Relaxed structures from a DFT study of Hg on Zn's site at the threading screw (c-type) dislocation in ZnO (P63mc)

They can include metastable forms and reference structures, such as a clean host or a free molecule. Learned potentials proposed many of the starting structures, and made any amorphous part.

The defect in the dipole's cell (HgO336Zn335, charge -2), relaxed in r2SCAN:
672
Lattice="17.7143 -19.567 2.6031 20.9673 19.567 -2.603 0 0 10.4225" pbc="T T T"
O 27.653 12.122 -1.478
O 18.056 12.102 -1.4
O 16.484 14.865 -1.411
O 21.241 12.124 -1.257
O 24.452 12.13 -1.286
Zn 14.755 10.252 -1.075
O 22.848 14.949 -1.084
O 19.631 14.956 -1.142
Zn 16.391 7.487 -0.858
Zn 27.699 10.24 -0.904
Zn 16.383 12.991 -0.86
Zn 26.081 7.438 -0.779
Zn 18.005 10.237 -0.793
O 21.229 17.761 -0.807
Zn 19.608 7.439 -0.671
Zn 21.229 10.244 -0.673
Zn 24.465 10.246 -0.71
Zn 26.093 13.041 -0.691
Zn 17.983 4.657 -0.583
Zn 22.849 7.442 -0.644
Zn 22.848 13.043 -0.583
Zn 19.609 13.051 -0.641
Zn 24.479 4.639 -0.549
Zn 21.225 4.655 -0.487
Zn 17.965 15.834 -0.525
Zn 21.224 15.834 -0.381
Zn 19.612 1.883 -0.243
Zn 22.853 1.875 -0.243
O 35.633 1.866 -0.218
O 5.124 4.647 -0.096
Zn 1.874 0.896 0.122
Zn 5.115 0.888 0.114
O 32.308 1.865 0.104
O 8.299 4.774 0.095
Zn 14.579 -0.883 0.184
Zn 27.578 -0.866 0.172
Zn 8.314 0.845 0.203
Zn 37.3 0.89 0.177
O 9.764 2.131 0.181
Zn 33.973 0.863 0.315
O 34.039 4.655 0.255
O 9.987 7.456 0.419
Zn 16.338 -3.66 0.52
Zn 26.044 -3.671 0.513
Zn 6.726 3.662 0.514
O 30.964 -4.658 0.644
O 11.453 -4.647 0.627
O 11.643 4.65 0.607
O 11.591 10.252 0.555
Zn 30.794 -1.523 0.72
O 30.813 4.659 0.71
Zn 11.534 1.543 0.758
O 13.212 7.47 0.783
Zn 27.6 -6.587 0.921
Zn 29.147 -3.935 0.937
Zn 13.124 -3.584 0.863
Zn 9.826 3.926 0.935
Zn 8.277 6.579 0.863
O 29.241 7.452 0.922
O 14.81 10.277 0.906
Zn 32.487 3.597 0.969
O 8.282 -4.616 1.103
O 13.439 1.999 1.082
O 14.829 4.701 1.137
O 16.423 7.474 1.12
O 27.634 10.245 1.074
O 16.422 13.086 1.112
O 32.734 -1.969 1.195
O 9.958 -1.716 1.217
O 29.205 1.81 1.195
O 27.593 4.65 1.154
Zn 11.538 6.531 1.219
O 26.017 7.451 1.197
O 18.026 10.272 1.183
Zn 11.566 -6.499 1.254
Zn 30.865 -6.516 1.305
O 19.61 7.437 1.307
O 22.82 7.444 1.335
O 21.224 10.265 1.306
O 24.429 10.273 1.268
O 19.631 13.094 1.338
O 26.044 13.089 1.29
Zn 9.951 -9.325 1.393
O 5.105 -4.617 1.42
O 17.985 4.614 1.396
O 24.421 4.623 1.433
Zn 30.922 6.502 1.362
Zn 13.139 9.346 1.377
O 22.834 13.084 1.395
Zn 9.974 -3.692 1.521
O 21.202 4.62 1.493
Zn 29.305 9.313 1.548
Zn 14.737 12.152 1.528
O 18.018 15.911 1.453
Zn 8.351 -6.513 1.627
O 6.716 -1.812 1.596
O 26.014 1.824 1.6
Zn 29.293 3.756 1.574
O 21.231 15.888 1.596
Zn 32.486 -3.836 1.674
O 16.343 1.772 1.661
O 19.575 1.809 1.738
O 22.807 1.814 1.738
Zn 13.144 3.832 1.659
Zn 27.684 6.532 1.711
Zn 14.751 6.593 1.653
Zn 16.364 9.356 1.699
O 3.502 -1.811 1.762
O 35.698 -1.78 1.757
Zn 26.062 9.315 1.81
Zn 17.983 12.135 1.833
Zn 27.67 12.079 1.762
Zn 16.319 14.956 1.802
Zn 17.967 6.523 1.9
Zn 24.45 6.522 1.949
Zn 19.598 9.32 1.891
Zn 22.835 9.322 1.932
Zn 24.457 12.121 1.947
Zn 6.762 -3.743 2.02
Zn 16.328 3.725 1.993
Zn 26.077 3.745 2.04
Zn 21.211 6.524 2.005
Zn 21.216 12.12 1.974
O 17.906 -0.992 2.078
O 21.165 -0.979 2.059
O 24.396 -0.982 2.076
O 1.874 0.98 2.104
O 5.136 0.983 2.102
Zn 19.584 14.92 2.091
Zn 22.839 14.906 2.147
Zn 3.509 -3.737 2.191
O 14.55 -1.048 2.217
O 27.549 -0.998 2.158
Zn 30.463 0.835 2.176
O 8.358 1.014 2.204
O 37.287 0.989 2.158
Zn 19.576 3.736 2.172
Zn 22.825 3.735 2.18
Zn 8.268 -0.925 2.289
Zn 11.068 -0.638 2.264
Zn 27.594 0.939 2.268
Zn 14.624 0.961 2.287
O 33.941 1.023 2.33
O 19.563 -3.756 2.358
O 22.811 -3.76 2.368
Zn 33.963 -1.004 2.433
Zn 17.95 0.948 2.45
Zn 24.434 0.955 2.441
Zn 21.215 17.686 2.413
O 19.586 -14.92 2.458
O 21.193 -6.535 2.549
O 16.315 -3.755 2.499
O 26.059 -3.768 2.506
Zn 1.885 -0.952 2.513
Zn 5.128 -0.959 2.459
O 30.588 -1.002 2.525
Zn 37.31 -0.954 2.527
Zn 21.194 0.95 2.473
O 6.752 3.756 2.504
O 16.321 -14.92 2.56
O 17.962 -12.136 2.648
O 21.206 -12.126 2.612
O 19.582 -9.331 2.645
O 17.96 -6.533 2.612
O 24.44 -6.546 2.64
O 24.419 -12.086 2.727
O 22.811 -9.315 2.672
O 11.546 1.126 2.704
O 14.722 -12.118 2.837
O 16.351 -9.342 2.766
O 14.724 -6.574 2.822
Zn 16.278 -1.807 2.849
Zn 19.543 -1.833 2.79
Zn 22.778 -1.835 2.799
Zn 3.501 1.824 2.826
O 8.348 6.569 2.839
O 26.063 -9.345 2.856
O 27.664 -6.578 2.898
O 29.262 -3.859 2.894
O 13.076 -3.799 2.851
Zn 25.96 -1.836 2.916
Zn 6.721 1.825 2.928
O 9.95 3.852 2.887
Zn 17.97 -15.89 3.039
Zn 21.205 -15.894 3.012
O 13.106 -9.321 3.031
Zn 35.66 1.79 2.956
O 32.445 3.793 2.956
O 9.991 9.323 3.014
O 11.477 -12.113 3.141
Zn 17.964 -4.625 3.119
Zn 21.185 -4.63 3.053
Zn 24.408 -4.637 3.125
Zn 28.996 -1.925 3.142
Zn 5.101 4.63 3.126
Zn 14.737 -15.91 3.219
Zn 19.593 -13.092 3.2
Zn 22.807 -13.09 3.242
Zn 19.588 -7.449 3.23
O 11.493 -6.511 3.234
Zn 9.82 1.922 3.23
O 11.601 6.501 3.201
Zn 16.368 -13.095 3.309
Zn 17.99 -10.282 3.313
Zn 21.197 -10.269 3.271
Zn 22.797 -7.434 3.251
O 30.912 -6.509 3.287
Zn 14.771 -4.675 3.322
O 30.85 6.504 3.342
Zn 24.393 -10.237 3.388
O 9.887 -9.313 3.372
Zn 16.39 -7.464 3.357
Zn 25.997 -7.464 3.431
Zn 27.569 -4.683 3.417
Zn 13.188 -1.936 3.413
Zn 8.254 4.685 3.401
Zn 34.142 4.662 3.426
O 13.208 9.299 3.357
Zn 14.771 -10.264 3.502
O 9.77 -3.84 3.49
Zn 32.594 1.92 3.505
O 29.248 9.31 3.528
O 14.822 12.119 3.507
Zn 13.149 -13.077 3.558
Zn 27.638 -10.239 3.639
O 8.255 -6.549 3.607
O 32.506 -3.711 3.612
O 13.141 3.59 3.627
O 29.13 3.831 3.553
O 14.788 6.464 3.627
Zn 9.927 7.455 3.638
Zn 13.168 -7.455 3.657
Zn 29.239 -7.433 3.737
O 27.607 6.55 3.691
O 16.41 9.292 3.676
O 27.636 12.106 3.74
Zn 11.556 -10.266 3.809
Zn 11.546 -4.626 3.826
O 26.024 9.323 3.787
Zn 11.544 10.273 3.79
O 18.035 12.113 3.809
O 16.454 14.951 3.78
Zn 30.811 -4.627 3.893
Zn 11.477 4.648 3.861
Zn 30.909 4.609 3.916
O 17.998 6.467 3.878
O 24.421 6.48 3.93
O 19.623 9.29 3.868
O 22.831 9.303 3.91
O 24.446 12.141 3.925
Zn 9.953 -7.459 4.023
O 6.686 -3.649 4.01
O 11.345 -1.371 3.978
O 30.738 1.342 3.991
O 16.368 3.648 3.971
O 26.02 3.654 4.029
O 21.214 6.481 3.983
Zn 13.123 7.452 4.031
O 21.237 12.121 3.954
O 19.586 3.677 4.15
Zn 29.308 7.439 4.138
Zn 14.75 10.261 4.137
O 19.637 14.941 4.073
O 22.856 14.95 4.127
O 3.475 -3.677 4.17
O 22.804 3.675 4.159
O 8.183 -0.79 4.269
O 14.611 0.84 4.286
O 27.529 0.796 4.259
Zn 12.771 1.731 4.349
Zn 14.687 4.617 4.329
Zn 16.348 7.442 4.348
Zn 27.689 10.225 4.316
Zn 16.37 13.057 4.305
Zn 8.278 -4.766 4.387
Zn 9.559 -2.143 4.357
O 5.069 -0.879 4.438
O 34.09 -0.785 4.427
O 17.929 0.89 4.426
O 24.391 0.874 4.422
Zn 28.945 2.1 4.374
Zn 27.622 4.744 4.43
Zn 26.042 7.474 4.441
Zn 17.979 10.241 4.407
O 21.264 17.753 4.395
Hg 31.82 -1.519 4.462
O 1.869 -0.891 4.491
O 37.324 -0.885 4.501
O 21.176 0.892 4.452
Zn 19.582 7.439 4.536
Zn 21.214 10.242 4.538
Zn 24.447 10.261 4.504
Zn 26.088 13.051 4.522
Zn 5.11 -4.657 4.646
Zn 17.934 4.643 4.63
Zn 22.826 7.447 4.569
Zn 19.601 13.038 4.571
Zn 22.841 13.046 4.63
Zn 21.194 4.655 4.723
Zn 24.437 4.65 4.661
Zn 17.981 15.825 4.684
O 16.343 -1.877 4.837
O 19.582 -1.878 4.771
O 22.837 -1.883 4.78
O 3.532 1.873 4.807
Zn 16.237 1.859 4.793
Zn 21.23 15.829 4.823
Zn 6.684 -1.874 4.919
O 26.125 -1.875 4.898
Zn 35.64 -1.869 4.898
O 6.824 1.863 4.912
Zn 26.014 1.865 4.902
O 35.722 1.901 4.943
O 17.965 -15.814 5.018
O 21.217 -15.819 4.992
O 21.21 -4.654 5.033
Zn 3.481 -1.885 4.998
Zn 19.547 1.878 4.96
Zn 22.796 1.876 4.973
O 17.959 -4.652 5.098
O 24.477 -4.656 5.108
O 29.422 -1.918 5.089
O 5.155 4.641 5.108
O 14.714 -15.823 5.195
O 19.598 -13.04 5.177
O 22.834 -13.032 5.222
O 19.592 -7.447 5.208
O 22.837 -7.436 5.23
O 10.152 1.883 5.161
O 16.35 -13.04 5.287
O 17.985 -10.261 5.29
O 21.215 -10.24 5.25
O 16.38 -7.488 5.334
O 14.788 -4.775 5.301
Zn 17.97 -0.886 5.301
Zn 21.209 -0.899 5.29
Zn 24.461 -0.897 5.312
Zn 1.9 0.897 5.332
Zn 5.158 0.89 5.33
O 24.448 -10.227 5.364
O 26.082 -7.455 5.407
O 27.736 -4.667 5.389
O 13.325 -2.128 5.386
Zn 27.794 -0.884 5.387
Zn 14.775 -0.842 5.402
Zn 8.498 0.885 5.409
Zn 37.343 0.887 5.379
O 8.409 4.652 5.37
O 34.139 4.773 5.407
Zn 17.962 -17.741 5.454
O 13.116 -13.002 5.533
O 14.734 -10.235 5.48
Zn 34.165 0.859 5.546
O 32.674 2.113 5.488
O 13.102 -7.459 5.64
Zn 19.595 -3.677 5.592
Zn 22.832 -3.686 5.597
O 10.002 7.446 5.617
Zn 19.595 -14.945 5.69
O 29.343 -7.447 5.719
Zn 16.361 -3.661 5.711
Zn 26.07 -3.672 5.743
Zn 6.746 3.661 5.744
Zn 16.367 -14.952 5.794
Zn 21.204 -12.12 5.845
O 11.497 -10.258 5.79
Zn 17.993 -6.481 5.838
Zn 21.208 -6.48 5.785
O 11.447 -4.647 5.823
O 11.632 4.649 5.833
O 11.596 10.245 5.769
Zn 17.994 -12.141 5.88
Zn 19.6 -9.303 5.878
Zn 22.808 -9.286 5.911
Zn 24.437 -6.477 5.878
O 31 -4.614 5.888
O 30.803 4.644 5.914
Zn 24.398 -12.096 5.975
Zn 16.403 -9.336 6.001
O 9.88 -7.462 6.006
Zn 11.555 -1.534 5.969
Zn 30.912 1.528 6.044
O 13.2 7.446 6.007
Zn 14.786 -12.118 6.058
Zn 26.037 -9.304 6.088
Zn 14.812 -6.578 6.075
Zn 27.661 -6.495 6.118
Zn 13.264 -3.921 6.143
Zn 29.292 -3.607 6.083
Zn 9.961 3.59 6.077
Zn 8.333 6.496 6.057
O 29.233 7.472 6.121
O 14.81 10.253 6.115
Zn 13.166 -9.33 6.26
O 9.65 -1.995 6.3
O 29.011 1.971 6.329
Zn 32.62 3.905 6.251
O 14.809 4.618 6.302
O 16.408 7.441 6.324
O 27.648 10.285 6.295
O 16.463 12.999 6.284
Zn 11.562 -12.136 6.384
Zn 11.555 -6.525 6.438
O 8.264 -4.694 6.361
O 13.133 1.722 6.415
O 27.597 4.694 6.406
O 26.016 7.475 6.418
O 18.035 10.23 6.383
Zn 30.867 -6.465 6.529
Zn 11.523 6.503 6.456
Zn 30.906 6.517 6.547
O 19.617 7.425 6.515
O 22.827 7.441 6.548
O 21.232 10.261 6.517
O 24.434 10.283 6.482
O 26.061 13.105 6.501
Zn 9.955 -9.335 6.602
O 5.106 -4.607 6.626
O 17.988 4.616 6.613
O 24.434 4.612 6.641
Zn 13.14 9.325 6.586
O 19.641 13.082 6.551
O 22.846 13.087 6.608
O 32.619 -1.687 6.726
Zn 13.116 3.698 6.721
O 21.215 4.614 6.703
Zn 14.753 12.127 6.725
O 18.055 15.916 6.673
Zn 32.489 -3.666 6.811
O 16.374 1.814 6.789
Zn 14.74 6.517 6.825
Zn 29.311 9.331 6.76
O 21.259 15.891 6.803
Zn 8.341 -6.585 6.877
Zn 9.95 -3.824 6.878
O 6.749 -1.768 6.891
O 35.796 -1.812 6.892
O 19.589 1.811 6.942
O 26.067 1.767 6.879
Zn 29.281 3.813 6.918
Zn 16.363 9.325 6.898
O 3.519 -1.807 6.979
O 22.829 1.803 6.955
Zn 27.682 6.578 6.95
Zn 26.075 9.345 7.026
Zn 18.018 12.078 7.046
Zn 16.466 14.793 7.044
Zn 17.968 6.525 7.109
Zn 19.612 9.303 7.102
Zn 22.846 9.32 7.143
Zn 6.763 -3.721 7.221
Zn 16.33 3.745 7.215
Zn 26.088 3.715 7.239
Zn 21.219 6.517 7.216
Zn 24.458 6.516 7.161
Zn 21.234 12.115 7.187
Zn 24.477 12.134 7.158
O 17.951 -0.981 7.288
O 21.211 -0.981 7.272
O 24.479 -0.999 7.293
O 1.9 0.981 7.316
O 5.171 0.995 7.314
Zn 19.627 14.908 7.301
O 17.988 -17.687 7.435
Zn 3.514 -3.734 7.408
O 27.843 -1.068 7.412
O 14.732 -1.008 7.402
O 8.53 1.05 7.442
O 37.323 0.989 7.37
Zn 19.584 3.736 7.376
Zn 22.838 3.728 7.395
Zn 22.868 14.91 7.358
Zn 8.471 -0.959 7.513
Zn 12.016 0.655 7.467
Zn 14.82 0.932 7.487
Zn 27.775 0.936 7.499
O 34.094 1.042 7.545
O 19.588 -3.751 7.572
O 22.839 -3.764 7.576
Zn 34.272 -0.906 7.631
Zn 31.471 -0.545 7.648
Zn 17.963 0.96 7.646
Zn 21.272 17.681 7.636
O 19.608 -14.918 7.67
O 16.338 -3.753 7.701
O 26.092 -3.774 7.72
Zn 37.37 -0.953 7.732
Zn 1.906 -0.949 7.728
Zn 5.144 -0.945 7.686
Zn 21.206 0.95 7.683
Zn 24.457 0.94 7.667
O 6.768 3.754 7.723
O 16.357 -14.903 7.773
O 21.225 -12.13 7.824
O 17.974 -6.532 7.819
O 21.21 -6.537 7.762
O 17.982 -12.127 7.858
O 24.462 -12.13 7.949
O 19.596 -9.33 7.856
O 22.832 -9.329 7.887
O 24.454 -6.542 7.856
O 11.547 -1.112 7.91
O 14.759 -12.073 8.036
O 16.37 -9.326 7.978
Zn 19.586 -1.826 8.004
Zn 22.838 -1.838 8.002
O 30.883 1.183 8.039
Zn 3.53 1.83 8.032
O 8.36 6.571 8.032
O 26.072 -9.35 8.063
O 14.746 -6.562 8.051
O 27.689 -6.586 8.09
O 13.141 -3.845 8.094
O 29.337 -3.828 8.067
Zn 16.367 -1.821 8.122
Zn 26.11 -1.824 8.056
Zn 6.802 1.807 8.077
O 10.01 3.801 8.065
Zn 21.227 -15.891 8.221
O 13.109 -9.31 8.24
Zn 35.749 1.841 8.223
O 32.497 3.858 8.206
O 9.981 9.313 8.225
Zn 17.991 -15.887 8.25
Zn 17.991 -4.627 8.32
Zn 21.211 -4.63 8.264
Zn 24.44 -4.628 8.349
Zn 5.117 4.619 8.348
Zn 14.764 -15.889 8.41
Zn 19.607 -13.09 8.412
O 11.485 -12.101 8.366
Zn 19.603 -7.448 8.44
O 11.493 -6.492 8.421
Zn 13.27 -1.913 8.429
O 11.598 6.511 8.436
Zn 16.383 -13.079 8.516
Zn 22.824 -13.097 8.456
Zn 18.003 -10.277 8.528
Zn 21.21 -10.271 8.483
Zn 22.815 -7.442 8.462
O 30.928 -6.514 8.511
Zn 8.314 4.674 8.538
O 30.845 6.506 8.528
Zn 24.417 -10.267 8.592
O 9.888 -9.286 8.583
Zn 16.413 -7.458 8.584
Zn 26.021 -7.463 8.628
Zn 14.837 -4.676 8.607
Zn 27.639 -4.678 8.566
Zn 29.211 -1.958 8.604
Zn 9.893 1.94 8.629
Zn 32.628 1.94 8.592
O 13.208 9.309 8.566
Zn 14.786 -10.231 8.718
O 13.32 3.843 8.692
Zn 34.201 4.683 8.709
O 29.251 9.302 8.738
O 14.832 12.108 8.709
Zn 13.198 -12.994 8.785
Zn 27.643 -10.254 8.845
O 32.672 -3.857 8.791
O 9.954 -3.579 8.846
O 14.839 6.55 8.805
Zn 13.168 -7.441 8.858
Zn 29.251 -7.437 8.949
O 8.306 -6.455 8.851
O 29.272 3.624 8.887
O 27.65 6.478 8.924
Zn 9.921 7.449 8.859
O 16.431 9.321 8.879
Zn 11.555 -10.245 9.023
Zn 11.543 4.628 9.033
O 26.044 9.302 9.002
Zn 11.535 10.253 8.998
Zn 11.617 -4.637 9.077
Zn 30.879 -4.615 9.072
O 18.018 6.478 9.09
O 24.44 6.471 9.138
O 19.64 9.287 9.081
O 22.842 9.3 9.121
O 6.724 -3.643 9.199
O 31.057 -1.445 9.235
O 11.74 1.379 9.186
O 26.049 3.649 9.217
O 16.406 3.651 9.204
Zn 30.954 4.642 9.16
O 21.233 6.479 9.194
Zn 13.139 7.459 9.223
Zn 9.972 -7.437 9.256
O 3.507 -3.676 9.386
O 19.618 3.677 9.356
O 22.834 3.675 9.372
Zn 29.318 7.436 9.367
O 8.487 -0.837 9.511
O 14.902 0.793 9.468
O 27.76 0.824 9.495
Zn 6.746 -7.429 9.571
Zn 8.409 -4.606 9.553
Zn 10.334 -1.722 9.573
O 34.266 -0.803 9.604
O 18.02 0.879 9.625
O 24.464 0.884 9.643
Zn 29.561 1.758 9.579
Zn 13.527 2.148 9.561
Zn 27.719 4.624 9.603
Zn 14.814 4.768 9.585
Zn 32.884 -2.159 9.672
O 1.918 -0.894 9.706
O 5.163 -0.889 9.662
O 37.39 -0.88 9.71
O 21.226 0.892 9.662
Zn 5.16 -4.638 9.86
Zn 6.859 -1.854 10.021
O 19.542 -1.877 9.984
O 22.789 -1.888 9.981
O 26.006 -1.902 10.036
O 3.499 1.874 10.013
Zn 26.151 1.852 10.029
O 16.253 -1.863 10.106
O 6.743 1.877 10.065
Zn 16.405 1.875 10.111
O 17.98 -15.811 10.231
O 21.228 -15.813 10.2
O 21.184 -4.654 10.243
Zn 3.549 -1.878 10.203
Zn 35.781 -1.886 10.21
O 24.438 -4.664 10.328
O 17.925 -4.645 10.302
O 14.734 -15.796 10.398
O 19.595 -13.033 10.389
O 22.83 -13.043 10.434
O 19.571 -7.441 10.419
O 22.815 -7.443 10.439
O 12.923 -1.882 10.361
O 16.353 -13.023 10.497
O 17.968 -10.241 10.505
O 21.203 -10.241 10.461
O 27.608 -4.801 10.543
Zn 17.921 -0.89 10.517
Zn 21.173 -0.899 10.499
Zn 24.401 -0.895 10.512
O 24.429 -10.247 10.567
O 26.033 -7.505 10.606
O 16.335 -7.441 10.559
O 14.673 -4.651 10.577
O 28.996 -2.172 10.556
Zn 17.995 -17.736 10.667
O 14.729 -10.222 10.695
O 13.13 -12.997 10.761
O 13.084 -7.448 10.837
Zn 19.57 -3.678 10.801
Zn 22.806 -3.684 10.809
Zn 19.61 -14.938 10.901
O 29.319 -7.465 10.934
Zn 16.391 -14.93 11
O 11.494 -10.249 11
Zn 21.193 -6.48 10.994
Zn 17.996 -12.123 11.092
Zn 21.207 -12.121 11.056
Zn 19.594 -9.297 11.089
Zn 22.802 -9.292 11.116
Zn 17.977 -6.471 11.056
Zn 24.418 -6.487 11.08
Zn 24.404 -12.117 11.173
Zn 16.388 -9.299 11.214
O 9.889 -7.448 11.232
Zn 14.798 -12.099 11.283
Zn 26.014 -9.342 11.299
Zn 14.754 -6.492 11.27
Zn 13.161 -9.31 11.473
Zn 11.557 -12.129 11.584
O 17.955 -17.691 12.648
